{"compound": "adlayer of atomic Al on Al/Cu-terminated η2-CuAl(001) (axes b < c < a)", "system": "1.23 nm² cell", "method": "optB88-vdW//rev-vdW-DF2", "remark": "not checked against measurements", "mean energy of formation per adsorbate from Al(s) at 0.8 per nm² [eV]": 0.03, "mean energy of formation per adsorbate from Al(s) at 2.4 per nm² [eV]": -0.08, "mean energy of formation per adsorbate from Al(s) at 4.1 per nm² [eV]": -0.07, "mean energy of formation per adsorbate from Al(s) at 6.5 per nm² [eV]": -0.07, "mean energy of formation per adsorbate from Al(s) at 8.1 per nm² [eV]": -0.06, "mean energy of formation per adsorbate from Al(s) at 10.6 per nm² [eV]": -0.06}
{"compound": "adlayer of Cp on Al-terminated D023-ZrAl3(110)", "system": "1.47 nm² cell", "method": "rev-vdW-DF2", "remark": "not checked against measurements", "mean energy of formation per adsorbate from CH4(g) and H2(g) at 4.8 per nm² [eV]": 5.63}
{"compound": "adlayer of NH2 on the Al-terminated (10-11) surface of Ni2Al3", "system": "1.21 nm² cell", "method": "r2SCAN+rVV10//rev-vdW-DF2", "remark": "not checked against measurements; the surface itself rearranges; at best metastable in rev-vdW-DF2; may be far too high, as forms that rebuild the surface were set aside", "mean energy of formation per adsorbate from NH3(g) and H2(g) at 14.1 per nm² [eV]": -0.58}
{"compound": "an adlayer of CH on Ir(100)", "system": "1.19 nm² cell", "method": "RPBE//rev-vdW-DF2", "mean energy of formation per adsorbate from CH4(g) and H2(g) at 10.1 per nm² [eV]": 1.13, "mean energy of formation per adsorbate from CH4(g) and H2(g) at 11.8 per nm² [eV]": 1.32, "mean energy of formation per adsorbate from CH4(g) and H2(g) at 13.4 per nm² [eV]": 1.50}
{"compound": "an adlayer of BH on Rh(100)", "system": "1.16 nm² cell", "method": "optB88-vdW//rev-vdW-DF2", "mean energy of formation per adsorbate from BH3(g) and H2(g) at 16.3 per nm² [eV]": -1.82, "mean energy of formation per adsorbate from BH3(g) and H2(g) at 21.5 per nm² [eV]": -1.52, "mean energy of formation per adsorbate from BH3(g) and H2(g) at 23.2 per nm² [eV]": -1.41}
{"compound": "θ-CuAl2(101), Al/Cu-terminated, covered by an atomic O adlayer", "system": "1.41 nm² cell", "method": "r2SCAN+rVV10//rev-vdW-DF2", "remark": "not checked against measurements", "ΔEf per adsorbate at 0.7 nm^-2 vs. O2(g), mean [eV]": -4.21}
{"compound": "atomic ruthenium adsorbed as a layer on Al/Ru-terminated RuAl(110)", "system": "1.01 nm² cell", "method": "optB88-vdW//rev-vdW-DF2", "remark": "not checked against measurements; lies above a mixture of thinner and denser layers in rev-vdW-DF2", "mean energy of formation per adsorbate from Ru(s) at 3.9 per nm² [eV]": 1.05, "mean energy of formation per adsorbate from Ru(s) at 9.9 per nm² [eV]": 0.71, "mean energy of formation per adsorbate from Ru(s) at 11.8 per nm² [eV]": 0.63, "mean energy of formation per adsorbate from Ru(s) at 13.8 per nm² [eV]": 0.56}